{"compound": "Sc3VO6", "space_group": "R3", "method": "BLYP", "remark": "doubtful: it includes the strain energy of another functional's geometry", "energy of mixing from V2O3 and Sc2O3 in the R-3c structure [meV/atom]": 35.03}
{"compound": "ScV3O6", "space_group": "R3", "method": "PBEsol", "energy of mixing from V2O3 and Sc2O3 in the R-3c structure [meV/atom]": 73.25, "Poisson's ratio (Hill average)": 0.358, "longitudinal speed of sound in a polycrystal [km/s]": 8.165, "transverse speed of sound in a polycrystal [km/s]": 3.835, "elastic Debye temperature [K]": 592.9}